DFT results

We ran LAK on r2SCAN geometries on an In atom (neighbours O at 2.15, 2.15, 2.20, 2.21, 2.28 and 2.32 Å; nearest metal Zn at 3.11 Å; 3.64 Å from the defect) at interstitial H (charge 0; as H on metal; nearest metals Zn at 1.7 Å, In at 2.1 Å, Zn at 2.4 Å, Zn at 2.9 Å and In at 3.0 Å) in amorphous oxide of In and Zn in the atomic ratio 1:1 (remark: a learned potential made the glass; the structure isn't a minimum in HSE06; this form is never the stable one in HSE06) and found that its s-like net spin within the atom's PAW radius is -0.001 electrons, its l = 1 projected spin population in the atom's PAW augmentation sphere is -0.001 electrons and its d component of the site-projected spin magnetisation (PAW sphere) is 0.000 electrons.
When an O atom (bonded to 2 In and 2 Zn; 3.66 Å from the defect) at interstitial H (charge -1; as H on metal; nearest metals Zn at 1.7 Å, In at 1.9 Å, In at 3.0 Å, In at 3.3 Å and Ga at 3.4 Å) in amorphous oxide with a metal composition of In:Ga:Zn = 3:1:1 is calculated with r2SCAN (remark: such values missed their lab check; a learned potential made the glass; usually not the lowest form at this charge), the ¹⁷O quadrupole coupling constant (C_Q) is -3.06 MHz and the asymmetry parameter η of the electric field gradient tensor is 0.78.
When gaseous Si(vinyl)3 (name: trivinylsilicon) is calculated with r2SCAN-D4//ωB97X-D3(BJ) (remark: not checked against measurements), the IP_vert is 6.82 eV, the adiabatic IP is 6.23 eV, the EA_v is 0.88 eV, the EA (adiabatic) is 1.13 eV and the vertical detachment energy (VDE) of the anion is 1.76 eV.
When the reaction Al(CH3CH(CH2)CH3)(CH2CHCH2)* → Al(CH3CH(CH2)CH3)* + CH2CHCH2* on Al/Ir-terminated IrAl(110) is calculated with RPBE//rev-vdW-DF2, the intrinsic activation energy of the surface step, from the adsorbed reactant is 0.27 eV.
We ran r2SCAN on HSE06 geometries on a H interstitial next to N incorporated on the O sublattice (H_{i}–N_{O}) in monoclinic ZrO2 [P2_1/c] (charge +1, spin 1/2, on the O site with 3 Zr at a mean 2.09 Å, about C1 symmetry, nucleus: O with 3 Zr at 2.07 to 2.15 Å, 2.67 Å from the atom with the most spin) (remark: this charge is never the stable one; in a test radical the isotropic part was over 25% off the all-electron value) and found that its a_iso(¹⁷O) is -3.96 MHz and its anisotropic ¹⁷O hyperfine coupling constant b (A∥ = a + 2b) is -3.57 MHz.
We ran r2SCAN+rVV10 on the etch step *AlF2 + HF(g) → *AlF2-F + H (on 1 O) (HF splitting its H-F bond; once the site has reacted with 2 HF) on clean α-Al2O3(0001) surface (surface unit cell of 1.37 nm²) (remark: not checked against measurements) and found that its reaction energy from the separated reactants to the product is -3.48 eV.
When the gas-phase protolysis Ru(C2H5)Cp(CO)2 + N2H4 → Ru(NH2NH)Cp(CO)2 + C2H6 is calculated with ωB97X-D3(BJ), the length of the new ruthenium–nitrogen bond in the first reaction product is 2.06 angstrom, the Mayer's bond order for the new ruthenium-nitrogen bond in the first-listed product is 0.96, the Hirshfeld partial charge on the Ru atom of the first product is 0.36 e, the H-C bond length in the second product (bond formed by the reaction) is 1.10 angstrom and the Mayer's bond order for the new hydrogen-carbon bond in the second-listed product is 0.98.
When the migration of a substitutional In impurity atom into a neighboring V_Nb in Nb [Im-3m] (2.86 Å hop along (0.5, 0.5, 0.5) in fractional coordinates) is calculated with r2SCAN (remark: not checked against measurements), the migration barrier is 0.85 eV.
When Si–N bond scission in aqueous Si(NH2)3-N(CH3)SiH3, a molecular model of SiCN, by H2O with the aid of H3PO4 (3 additional explicit H₂O, etchant at 1 mol L⁻¹, associative reaction path) is calculated with ωB97M-V/SMD//B3LYP-D4 (remark: this method missed its lab check; probably overstates the barrier, as another protonated group would leave first; rough, as its top isn't a saddle; B3LYP-D4 and ωB97M-V disagree, so the saddle may be misplaced; ωB97M-V's Si-N barriers are far below those from measured etch rates), the gas-phase electronic contribution to ΔG‡ at 25 °C is 155.7 kJ/mol, the implicit solvation contribution to the free energy barrier at 25 °C is -63.0 kJ/mol, the contribution of the zero-point energy change to the free energy of activation at 25 °C is -12.9 kJ/mol, the thermal enthalpy term in the activation free energy at 25 °C is -3.1 kJ/mol and the entropic contribution (−TΔS‡) to the Gibbs free energy of activation at 25 °C is 3.6 kJ/mol.
When a surface Rh atom (bonded to H and 9 Rh; level with the adsorbate-free surface's top heavy atom; one of 3 alike) beside the adsorbed product of the step N2H4 → NHNH2* + H* (N2H4 dissociates at a bond to H) on pristine Rh(111) (θ = 1.01 nm⁻²) is calculated with r2SCAN+rVV10 (remark: the product may have lower forms), the Rh-H bond distance is 1.84 angstrom, the length of the shortest rhodium–rhodium bond is 2.65 angstrom and the longest Rh-Rh bond distance is 2.73 angstrom.
We ran harmonic transition-state theory on rev-vdW-DF2 on the reaction CH2NH2* → CHNH2* + H* on Ru(10-11) (remark: this method missed its lab check on barriers) and found that its log10(k_f/s⁻¹) at 200 °C is 10.5, its log10(k_f/s⁻¹) at 300 °C is 10.9, its log10(k_f/s⁻¹) at 400 °C is 11.3 and its 300 °C reverse rate constant per site at unit coverages, log10(k/s⁻¹) is 7.1.
We ran LDA on wurtzite GaN alloyed with Gd at 33.3% of the cation sites ((0001) film, biaxial strain ε = +3%, one quasi-random cation arrangement in a Ga32Gd16N48 cell) (remark: the same calculation in r2SCAN+rVV10 missed its lab check) and found that its ion-clamped dielectric constant perpendicular to c is 6.91 and its high-frequency dielectric constant parallel to the c axis is 6.88.
We ran LAK on r2SCAN geometries on a Ga atom (neighbours O at 1.80, 1.82 and 1.85 Å; nearest metal In at 2.99 Å; 2.03 Å from the defect) at an O vacancy (charge +1; the missing O was bonded to 3 In and 1 Ga; nearest metals In at 1.7 Å, Ga at 2.0 Å, In at 2.5 Å, In at 2.5 Å and Zn at 3.3 Å) in a-InGaZnO4 at a low density of 5.53 g/cm³ (remark: not checked against measurements; a learned potential made the glass; the isotropic part lacks core polarization; this form is never the stable one in HSE06) and found that its ⁶⁹Ga isotropic hyperfine coupling constant is 667 MHz, its ⁶⁹Ga principal hyperfine coupling (smallest in magnitude) is 616 MHz, its ⁶⁹Ga hyperfine tensor eigenvalue of second-largest magnitude is 621 MHz and its largest-magnitude principal component of the gallium-69 hyperfine interaction is 764 MHz.
When α-cristobalite SiO2(101) with 4.9 Si-CH3 per nm² and adsorbed H2S (not dissociated, surface concentration 0.61E14 cm-2) is calculated with r2SCAN+rVV10, the min. d(H···O), H-bond with the adsorbed molecule's S-H as the donor is 2.28 angstrom and the largest change in S-H bond length on adsorption is 0.005 angstrom.
We ran PBEsol on lanthanum-doped tetragonal Hf0.5Zr0.5O2 (space group P42/nmc) with La on 12.5% of its cation sites and compensating vacancies on 3.12% of its O sites (zero external stress, random alloy modelled by one Hf14Zr14La4O62 SQS) (remark: the same calculation in r2SCAN+rVV10 missed its lab check; the tetragonal cell is distorted, and is tetragonal only on average) and found that its ε_r^S (static, mean) is 36.3, its smallest principal component of the clamped static dielectric tensor is 29.7, its intermediate principal value of the clamped static dielectric tensor is 35.2 and its largest principal static dielectric constant at fixed strain is 44.1.
We ran HSE06//r2SCAN+rVV10 on the reaction O(surface) + 2 HF(g) → 2 F(surface) + H2O(g) on rearranged form of fluorinated β-Ga2O3(010), with terminal F and bridging F, after replacing 0.7 O per nm² by 2 F each (surface unit cell of 1.37 nm²) (remark: not checked against measurements) and found that its avg. reaction energy, zero to current coverage is -0.46 eV.
When H2 adsorbed on Al/Ni-terminated NiAl(110) precovered with 12.8 Al per nm² (0.94 nm² cell) is calculated with rev-vdW-DF2 (remark: this method missed its lab check on clean surfaces), the binding energy to the surface (negative if bound) is -0.05 eV and the change in adsorption energy relative to the clean surface (positive = weaker binding) is -0.01 eV.
We ran B3LYP-D4/C-PCM on the third transition state in the aqueous oxidation of the Si-Si bond of SiHF2-SiH3 (a cluster model of silicon) by HO2⁻ (3 further explicit waters, etchant at 1 mol/L, multistep oxidation; at this point: Si-O forms and Si-O breaks) (remark: the vibrations don't confirm a saddle) and found that its Si–Si(leaving group) distance is 2.334 angstrom, its imaginary frequency magnitude is 21 cm^-1, its r(Si–O, forming) is 2.840 angstrom and its entering group–reaction centre–leaving group angle is 46 deg.
We ran HSE06 on near-interface oxygen vacancy in a-Al2O3/a-SiO2 (distance to interface 2 = 1.4 Å, in a-SiO2, nearest neighbors 1 × Al, 1 × Si) (remark: one site in one model; a metastable level; not converged with the cell's size; this method missed its lab check; includes rebonding) and found that its vertical transition level relative to the a-Al2O3 valence band maximum, q = +1 → +2 is 0.79 eV, its E(q = +2, geometry of q = +1) − E(q = +2, relaxed geometry) is 2.91 eV and its configuration coordinate displacement ΔQ for the +2/+1 transition is 10.7 amu^½ Å.
When a C atom (bonded to H and 2 C, and to Mo of the surface; one of 2 alike) of intact adsorbed HfCp2Me2 on pristine Mo(110) (θ = 0.89 nm⁻²) is calculated with PBEsol ΔSCF on r2SCAN+rVV10 geometries (remark: not checked against measurements; partly dissociated, with a bond stretched by over 18%; at best metastable, as a reacted form is lower), the core-level C 1s binding-energy shift (relative to C bonded to H, 2 C and Hf in gaseous HfCp2Me2, after adding the adsorbate-free surface's work function) is -1.35 eV.
We ran HSE06+rVV10 on r2SCAN+rVV10 geometries on single calcium adatom on an unsupported perfect monolayer of h-BN (adsorption minimum, periodically repeated 72-atom sheet) and found that its HOMO energy relative to the vacuum level on the atom's side is -3.86 eV and its LUMO level, with the atom-side vacuum level as zero is -1.43 eV.
When an Al atom (bonded to 5 O at 1.79 to 2.04 Å; 1.7 Å from the defect's centre; 2.0 Å into the amorphous Al2O3 from the interface) at an O vacancy (charge +2; 0.3 Å into the amorphous Al2O3 from the interface) in a stack of amorphous ZrO2/amorphous Al2O3 heterostructure is calculated with PBEsol ΔSCF on HSE06 geometries (remark: atoms' shifts narrowly missed their lab check; one small model of the interface; includes a wider rearrangement of the stack; atoms move off their sites; the defect has rebonded away from its first site; the frozen core made Al's shifts 12% off in test molecules), the core-hole relaxation contribution to the Al 2p chemical shift vs. the defect-free a-Al2O3 interior average is -0.18 eV.
When ZrTi2H4 [Fd-3m] (r²SCAN geometry) is calculated with PBEsol (remark: its Fermi surface is small, so slight doping could change this greatly), the average Fermi velocity is 2.59 ×10⁵ m/s.
We ran r2SCAN on HSE06 geometries on a native Si interstitial (Si_{i}) in beta-Si3N4 [P6_3/m] (charge -3, spin 1/2, about C3h symmetry, nucleus: Si with 4 N at 1.81 to 1.94 Å and 1 Si at 2.34 Å, 2.34 Å from the atom with the most spin, mean of 3 alike) (remark: the isotropic part lacks core polarization) and found that its isotropic hyperfine constant a(²⁹Si) is 29.2 MHz and its anisotropic part b of the silicon-29 hyperfine interaction (where A∥ = a + 2b) is 1.70 MHz.
We ran PBEsol on Lu-Ta co-doped m-ZrO2 (P21/c), 6.25 cat% Lu and 6.25 cat% Ta (zero external stress, random alloy modelled by one Zr28Lu2Ta2O64 SQS) and found that its ε_r^S (static, mean) is 20.8, its smallest principal component of the clamped static dielectric tensor is 16.9, its intermediate principal value of the clamped static dielectric tensor is 21.8 and its largest principal static dielectric constant at fixed strain is 23.8.
We ran r2SCAN on tetragonal (P42/nmc) HfO2 with Sc on 12.5% of the cation sites and Ta on 12.5% of the cation sites (stress-free, one quasi-random Hf24Sc4Ta4O64 cell) (remark: the same calculation in r2SCAN+rVV10 missed its lab check; the tetragonal cell is distorted, and is tetragonal only on average) and found that its total energy difference with respect to the polar Pca2_1 polymorph is 62.7 meV per formula unit.
We ran ωB97M-V/SMD//B3LYP-D4 on the aqueous reaction NH2OH + Si(OH)2(SiH3)2 → Si(OH)2(ONH2)(SiH3) + SiH4 (undissociated molecules at 1 mol/L in pure water, no explicit solvent) (remark: checked against only a few measurements) and found that its Gibbs free energy of reaction at 25 °C is -116.1 kJ/mol and its electronic reaction energy is -112.9 kJ/mol.
We ran r2SCAN+rVV10 on GdScO3 in its perovskite form (epitaxial (001) film, -1% in-plane biaxial strain, P21/m symmetry) (remark: not checked against measurements) and found that its effective co-ordination number of scandium is 6, its maximum Sc displacement from the ideal position is 0.00 angstrom and its maximum O displacement from the ideal position is 0.74 angstrom.
We ran CCSD(T)//ωB97X-D3(BJ) on gaseous SiH2(PMe3) (name: dihydrido(trimethylphosphine)silicon) (remark: not checked against measurements; the ion is at best metastable; a dipole-bound anion wouldn't show in this basis) and found that its EA_ad (anion is a loosely bound fragment complex) is -0.31 eV.
We ran r2SCAN on HSE06 geometries on a Ni interstitial next to an Al substitutional (Ni_{i}–Al_{Si}) in diamond cubic Si (charge 0, spin 1/2, about Cs symmetry, nucleus: Si with 1 Ni at 2.31 Å, 3 Si at 2.34 to 2.37 Å and 1 Al at 2.56 Å, 2.31 Å from the atom with the most spin, mean of 2 alike) and found that its Voronoi atomic spin population ρ is 0.085 electrons.
We ran RPBE on r2SCAN geometries on interstitial Ru in TiSi2 [Fddd] (remark: not checked against measurements) and found that its dissolution energy of Ru, referenced to bulk Ru is 2.24 eV.
When the gas-phase reaction Mo(CO)5 + SiH3NHSiH3 → MoH(N(SiH3)2)(CO)5 (second reactant: a molecular model of an imide bridge; surface modeled: silicon nitride) is calculated with transition-state theory with Eckart tunneling on PBE0-D3(BJ)//ωB97X-D3(BJ) (remark: not checked against measurements), the log10 of the high-pressure-limit rate constant (cm³ molecule⁻¹ s⁻¹) at 100 °C is -27.5, the log10 of the high-pressure-limit rate constant (cm³ molecule⁻¹ s⁻¹) at 200 °C is -25.0, the log10 of the high-pressure-limit rate constant (cm³ molecule⁻¹ s⁻¹) at 300 °C is -23.3 and the log10 of the high-pressure-limit rate constant (cm³ molecule⁻¹ s⁻¹) at 400 °C is -22.0.